silver tellurate in C2/c; r2SCAN with spin–orbit coupling; valence spin splitting: 0.00 meV; valence spin splitting coefficient α: 0.00 eV Å; conduction spin splitting: 0.00 meV; conduction spin splitting coefficient α: 0.00 eV Å
AsS2 in C2; r2SCAN with spin–orbit coupling; valence spin splitting: 4 meV; conduction spin splitting: 33 meV; conduction spin splitting coefficient α: 0.28 eV Å
Pb₂SnAs₂S₆ in P-3; r2SCAN with spin–orbit coupling; valence spin splitting: 0.00 meV; valence spin splitting coefficient α: 0.00 eV Å; conduction spin splitting: 0.00 meV; conduction spin splitting coefficient α: 0.00 eV Å
Li2CaThCl8 in P-1; r2SCAN with spin–orbit coupling; valence spin splitting: 0.00 meV; valence spin splitting coefficient α: 0.00 eV Å; conduction spin splitting: 0.00 meV; conduction spin splitting coefficient α: 0.00 eV Å
C₄H₄N₈ in P2₁/c; r2SCAN with spin–orbit coupling; valence spin splitting: 0.00 meV; valence spin splitting coefficient α: 0.00 eV Å; conduction spin splitting: 0.00 meV; conduction spin splitting coefficient α: 0.00 eV Å
Ca3GaN3 in R3m; r2SCAN with spin–orbit coupling; valence spin splitting: 1 meV; conduction spin splitting: 0.00 meV
Ba₂CuO₂Br in R-3m; r2SCAN with spin–orbit coupling; valence spin splitting: 0.00 meV; valence spin splitting coefficient α: 0.00 eV Å; conduction spin splitting: 0.00 meV; conduction spin splitting coefficient α: 0.00 eV Å
TlHfS₂Cl in P2₁/m; r2SCAN with spin–orbit coupling; valence spin splitting: 0.00 meV; valence spin splitting coefficient α: 0.00 eV Å; conduction spin splitting: 0.00 meV; conduction spin splitting coefficient α: 0.00 eV Å
K₃AgGe₄ in Pmmn; r2SCAN with spin–orbit coupling; valence spin splitting: 0.00 meV; valence spin splitting coefficient α: 0.00 eV Å; conduction spin splitting: 0.00 meV; conduction spin splitting coefficient α: 0.00 eV Å
PaI₄Cl in I4/m; r2SCAN with spin–orbit coupling; valence spin splitting: 0.00 meV; valence spin splitting coefficient α: 0.00 eV Å; conduction spin splitting: 0.00 meV; conduction spin splitting coefficient α: 0.00 eV Å
LiLa₂HO₃ in Immm; r2SCAN with spin–orbit coupling; valence spin splitting: 0.00 meV; valence spin splitting coefficient α: 0.00 eV Å; conduction spin splitting: 0.00 meV; conduction spin splitting coefficient α: 0.00 eV Å
K3Ca2PaTe6 in C2/m; r2SCAN with spin–orbit coupling; valence spin splitting: 0.00 meV; valence spin splitting coefficient α: 0.00 eV Å; conduction spin splitting: 0.00 meV; conduction spin splitting coefficient α: 0.00 eV Å
K2PbHgI4 in C2/m; r2SCAN with spin–orbit coupling; valence spin splitting: 0.00 meV; valence spin splitting coefficient α: 0.00 eV Å; conduction spin splitting: 0.00 meV; conduction spin splitting coefficient α: 0.00 eV Å
C₁₁H₁₄N₂OS in P-1; r2SCAN with spin–orbit coupling; valence spin splitting: 0.00 meV; valence spin splitting coefficient α: 0.00 eV Å; conduction spin splitting: 0.00 meV; conduction spin splitting coefficient α: 0.00 eV Å
C2H9N4NaO3S in P-1; r2SCAN with spin–orbit coupling; valence spin splitting: 0.00 meV; valence spin splitting coefficient α: 0.00 eV Å; conduction spin splitting: 0.00 meV; conduction spin splitting coefficient α: 0.00 eV Å
K₃LiAs₂O₇ in C222₁; r2SCAN with spin–orbit coupling; valence spin splitting: 4 meV; conduction spin splitting: 0.00 meV
Mg₃CrN₄ in Pmn2₁; r2SCAN with spin–orbit coupling; valence spin splitting: 0.00 meV; conduction spin splitting: 0.00 meV
Tl₃Bi₂InS₆ in C2/m; r2SCAN with spin–orbit coupling; valence spin splitting: 0.00 meV; valence spin splitting coefficient α: 0.00 eV Å; conduction spin splitting: 0.00 meV; conduction spin splitting coefficient α: 0.00 eV Å
K3NaHf2Se6 in C2/m; r2SCAN with spin–orbit coupling; valence spin splitting: 0.00 meV; valence spin splitting coefficient α: 0.00 eV Å; conduction spin splitting: 0.00 meV; conduction spin splitting coefficient α: 0.00 eV Å
RbCuWS₄ in P2₁/m; r2SCAN with spin–orbit coupling; valence spin splitting: 0.00 meV; valence spin splitting coefficient α: 0.00 eV Å; conduction spin splitting: 0.00 meV; conduction spin splitting coefficient α: 0.00 eV Å
CsZn2ScBr8 in R-3; r2SCAN with spin–orbit coupling; valence spin splitting: 0.00 meV; valence spin splitting coefficient α: 0.00 eV Å; conduction spin splitting: 0.00 meV; conduction spin splitting coefficient α: 0.00 eV Å
Rb₃Cd₂ZnF₉ in P-3m1; r2SCAN with spin–orbit coupling; valence spin splitting: 0.00 meV; valence spin splitting coefficient α: 0.00 eV Å; conduction spin splitting: 0.00 meV; conduction spin splitting coefficient α: 0.00 eV Å
CsH2I in Pmmn; r2SCAN with spin–orbit coupling; valence spin splitting: 0.00 meV; valence spin splitting coefficient α: 0.00 eV Å; conduction spin splitting: 0.00 meV; conduction spin splitting coefficient α: 0.00 eV Å
Ca₃(SeO₄)(TeO₃)₂ in P2₁; r2SCAN with spin–orbit coupling; valence spin splitting: 0.00 meV; conduction spin splitting: 7 meV